Calculated properties

Crystal & Space group & Case & Theory & Remark & Result \\
\hline
In2Al3P4As & R3m & - & GGA-PBEsol & - & elastic constant C13 41.60 GPa; elastic constant C33 143.4 GPa; elastic constant C44 33.26 GPa; Poisson's ratio (Hill average) 0.283; Vickers hardness (empirical estimate) 5.746 GPa; longitudinal speed of sound in a polycrystal 5.826 km/s \\
Cs2ClI & R-3m & - & LDA & - & elastic constant C13 14.20 GPa; elastic constant C33 19.39 GPa; elastic constant C44 12.90 GPa; Poisson's ratio (Hill average) 0.325; longitudinal speed of sound in a polycrystal 2.469 km/s; transverse speed of sound in a polycrystal 1.257 km/s \\
ScInGaN3 & P-3m1 & - & GGA-PBE & - & elastic constant C13 85.72 GPa; elastic constant C33 381.8 GPa; elastic constant C44 91.23 GPa; Poisson's ratio (Hill average) 0.278; longitudinal speed of sound in a polycrystal 6.914 km/s; transverse speed of sound in a polycrystal 3.835 km/s \\
TlGa2P3 & I-4m2 & - & LDA & - & elastic constant C13 58.20 GPa; elastic constant C33 119.0 GPa; elastic constant C44 55.40 GPa; Poisson's ratio (Hill average) 0.265; longitudinal speed of sound in a polycrystal 4.955 km/s; transverse speed of sound in a polycrystal 2.801 km/s \\
InScZnO4 & R3m & - & LDA & - & elastic constant C13 105.8 GPa; elastic constant C33 243.4 GPa; elastic constant C44 53.68 GPa; Poisson's ratio (Hill average) 0.351; longitudinal speed of sound in a polycrystal 6.608 km/s; transverse speed of sound in a polycrystal 3.168 km/s \\
MgLiP & P-62m & - & GGA-PBE & - & elastic constant C13 22.02 GPa; elastic constant C33 148.7 GPa; elastic constant C44 33.54 GPa \\
AuIn2 & P-3m1 & - & r²SCAN & - & elastic constant C13 54.59 GPa; elastic constant C33 101.8 GPa; elastic constant C44 15.37 GPa; Poisson's ratio (Hill average) 0.396; longitudinal speed of sound in a polycrystal 2.458 km/s; transverse speed of sound in a polycrystal 1.022 km/s \\
RuNiGa2 & P4/mmm & - & LDA & - & elastic constant C13 162.8 GPa; elastic constant C33 339.9 GPa; elastic constant C44 93.79 GPa; Poisson's ratio (Hill average) 0.323; longitudinal speed of sound in a polycrystal 5.760 km/s; transverse speed of sound in a polycrystal 2.947 km/s \\
1T-tantalum disulphide & - & - & PBE+D3(BJ) & - & elastic constant C13 11.24 GPa; elastic constant C33 59.60 GPa; elastic constant C44 20.64 GPa; Poisson's ratio (Hill average) 0.189 \\
ZrWC2 & P4/mmm & at the lattice parameters of ZrTaC2 & r²SCAN & - & elastic constant C13 106.2 GPa; elastic constant C33 534.0 GPa; elastic constant C44 172.1 GPa; Poisson's ratio (Hill average) 0.213; longitudinal speed of sound in a polycrystal 6.873 km/s; transverse speed of sound in a polycrystal 4.152 km/s \\
LiIn3As2Se2 & P-4m2 & - & GGA-PBEsol & - & elastic constant C13 32.26 GPa; elastic constant C33 48.89 GPa; elastic constant C44 23.18 GPa; Poisson's ratio (Hill average) 0.302; longitudinal speed of sound in a polycrystal 3.650 km/s; transverse speed of sound in a polycrystal 1.945 km/s \\
PbHgTe2 & R-3m & - & optB88-vdW & - & elastic constant C13 32.40 GPa; elastic constant C33 55.57 GPa; elastic constant C44 13.18 GPa; Poisson's ratio (Hill average) 0.366; longitudinal speed of sound in a polycrystal 2.602 km/s; transverse speed of sound in a polycrystal 1.197 km/s \\
CdHgCa2S4 & P3m1 & - & GGA-PBE & - & elastic constant C13 32.71 GPa; elastic constant C33 64.49 GPa; elastic constant C44 5.72 GPa; Poisson's ratio (Hill average) 0.403; longitudinal speed of sound in a polycrystal 3.839 km/s; transverse speed of sound in a polycrystal 1.547 km/s \\
BiIn2GaO6 & R3 & - & GGA-PBE & - & elastic constant C13 79.82 GPa; elastic constant C33 170.9 GPa; elastic constant C44 47.34 GPa; Poisson's ratio (Hill average) 0.330; longitudinal speed of sound in a polycrystal 5.089 km/s; transverse speed of sound in a polycrystal 2.565 km/s \\
Pb2HfTiO6 & P4mm & - & GGA-PBE & - & elastic constant C13 75.80 GPa; elastic constant C44 31.31 GPa; transverse speed of sound in a polycrystal 2.236 km/s; elastic Debye temperature 309.6 K \\
TiAlN2 & P4/mmm & - & GGA-PBEsol & - & elastic constant C13 160.1 GPa; elastic constant C33 464.3 GPa; elastic constant C44 196.2 GPa; Poisson's ratio (Hill average) 0.209; longitudinal speed of sound in a polycrystal 10.60 km/s; transverse speed of sound in a polycrystal 6.429 km/s \\
HfNbC2 & P4/mmm & - & GGA-PBE & - & elastic constant C13 108.4 GPa; elastic constant C33 612.7 GPa; elastic constant C44 178.6 GPa; Poisson's ratio (Hill average) 0.201; longitudinal speed of sound in a polycrystal 7.222 km/s; transverse speed of sound in a polycrystal 4.418 km/s \\
NaCuHg & P-6m2 & - & RPBE & doubtful: it relaxed to a cell whose proportions differ from the given one's by over 8% & elastic constant C13 31.73 GPa; elastic constant C33 28.37 GPa; elastic constant C44 16.99 GPa; Poisson's ratio (Hill average) 0.306; longitudinal speed of sound in a polycrystal 2.826 km/s; transverse speed of sound in a polycrystal 1.493 km/s \\
WRu2Co & P4/mmm & - & GGA-PBEsol & - & elastic constant C13 266.1 GPa; elastic constant C33 470.5 GPa; elastic constant C44 234.7 GPa; Drude plasma energy (mean over directions) 5.874 eV; Drude plasma energy (in the basal plane) 6.015 eV; Drude plasma energy (along c) 5.582 eV \\
InAl2Sb3 & P3m1 & - & r²SCAN & - & elastic constant C13 27.39 GPa; elastic constant C33 101.4 GPa; elastic constant C44 25.30 GPa; Poisson's ratio (Hill average) 0.267; Vickers hardness (empirical estimate) 4.317 GPa; longitudinal speed of sound in a polycrystal 4.364 km/s \\
ZrTiN2 & P4/mmm & - & optB88-vdW & - & elastic constant C13 112.6 GPa; elastic constant C33 552.0 GPa; elastic constant C44 132.9 GPa; Poisson's ratio (Hill average) 0.238; longitudinal speed of sound in a polycrystal 8.689 km/s; transverse speed of sound in a polycrystal 5.094 km/s \\
ZrTaSi2 & P4/mmm & - & r²SCAN & - & elastic constant C13 45.03 GPa; elastic constant C33 337.6 GPa; elastic constant C44 35.87 GPa; Poisson's ratio (Hill average) 0.301; longitudinal speed of sound in a polycrystal 5.469 km/s; transverse speed of sound in a polycrystal 2.916 km/s \\
TiTaRu2 & P4/mmm & - & GGA-PBEsol & - & elastic constant C13 227.7 GPa; elastic constant C33 316.0 GPa; elastic constant C44 94.39 GPa; Poisson's ratio (Hill average) 0.358; longitudinal speed of sound in a polycrystal 5.433 km/s; transverse speed of sound in a polycrystal 2.554 km/s \\
CsPbClBr2 & P4/mmm & - & WC & - & elastic constant C13 7.07 GPa; elastic constant C33 58.48 GPa; elastic constant C44 4.54 GPa \\
Al4Te2SeS & P3m1 & - & PBE+D3(BJ) & - & elastic constant C13 10.65 GPa; elastic constant C33 35.87 GPa; elastic constant C44 9.41 GPa; Poisson's ratio (Hill average) 0.248 \\
BeZn3S4 & P3m1 & - & GGA-PBEsol & - & elastic constant C13 47.99 GPa; elastic constant C33 167.2 GPa; elastic constant C44 32.30 GPa; Poisson's ratio (Hill average) 0.301; longitudinal speed of sound in a polycrystal 5.857 km/s; transverse speed of sound in a polycrystal 3.126 km/s \\
SrMgSe2 & R-3m & - & PBEsol+D3 & - & elastic constant C13 36.63 GPa; elastic constant C33 98.61 GPa; elastic constant C44 38.52 GPa; Poisson's ratio (Hill average) 0.253; longitudinal speed of sound in a polycrystal 4.683 km/s; transverse speed of sound in a polycrystal 2.692 km/s \\
SrCaS2 & P4/mmm & - & rVV10 & - & elastic constant C13 20.46 GPa; elastic constant C33 126.1 GPa; elastic constant C44 29.01 GPa; Poisson's ratio (Hill average) 0.229; longitudinal speed of sound in a polycrystal 5.798 km/s; transverse speed of sound in a polycrystal 3.439 km/s \\
Mg2SnSiN4 & I-4 & - & GGA-PBEsol & - & elastic constant C13 131.2 GPa; elastic constant C33 185.5 GPa; elastic constant C44 124.2 GPa; Poisson's ratio (Hill average) 0.284; longitudinal speed of sound in a polycrystal 7.712 km/s; transverse speed of sound in a polycrystal 4.233 km/s \\
YTlO3 & R32 & - & GGA-PBE & - & elastic constant C13 86.68 GPa; elastic constant C33 151.9 GPa; elastic constant C44 33.88 GPa; Poisson's ratio (Hill average) 0.359; longitudinal speed of sound in a polycrystal 4.801 km/s; transverse speed of sound in a polycrystal 2.251 km/s \\
B11 ZrAg & - & - & GGA-PBEsol & - & elastic constant C13 100.7 GPa; elastic constant C33 164.5 GPa; elastic constant C44 78.04 GPa; Poisson's ratio (Hill average) 0.308; longitudinal speed of sound in a polycrystal 4.764 km/s; transverse speed of sound in a polycrystal 2.509 km/s \\
Al3As2Sb & P3m1 & - & GGA-PBE & - & elastic constant C13 30.07 GPa; elastic constant C33 121.7 GPa; elastic constant C44 30.84 GPa; Poisson's ratio (Hill average) 0.254; Vickers hardness (empirical estimate) 5.283 GPa; longitudinal speed of sound in a polycrystal 5.286 km/s \\